Computed values

Compound & Method & Remark & Result \\
\hline
tetragonal BaSe3 (001) grown on monoclinic TaON (100) & r2SCAN+rVV10 with HSE06 band edges & - & valence offset (film less substrate) 1.02 eV; conduction offset (film less substrate) -0.200 eV \\
Pnma BaCu2S2(001) on P-4m2 InGaAs2(100) [zincblende (110)] & r2SCAN+rVV10 with HSE06 band edges & - & valence offset (film less substrate) -0.269 eV; conduction offset (film less substrate) 1.20 eV \\
Ba0.5Pb0.5SnO3/SrSnO3 on BaTiO3(001) & a dielectric-dependent hybrid + SOC & this method failed a lab check: barrier for electrons & electron barrier from the first layer into the second 0.501 eV \\
hexagonal BN (0001)/monoclinic CuNbO3 (111) stack & r2SCAN+rVV10 & - & work of separation 0.301 J/m²; shortest distance across 2.74 Å; interface dipole -0.121 eV \\
hexagonal MoSe2 (0001) grown on tetragonal PbTiO3 (100) & r2SCAN+rVV10 with HSE06 band edges & - & valence offset (film less substrate) 0.552 eV; conduction offset (film less substrate) -0.904 eV \\
Ca0.5Pb0.5ZrO3/Ba0.5Pb0.5ZrO3 on PbHfO3(001) & a dielectric-dependent hybrid + SOC & this method failed a lab check: barrier for electrons & electron barrier from the first layer into the second -0.550 eV \\
SbI3 on MoTe2 & r2SCAN+rVV10 with HSE06 band edges & this method failed a lab check: barrier for holes & hole barrier from the lower sheet into the upper 1.36 eV \\
Pbam Pb3O4(110) on P63/mmc MoTe2(0001) & r2SCAN+rVV10 with HSE06 band edges & - & valence offset (film less substrate) -0.516 eV; conduction offset (film less substrate) 0.0176 eV \\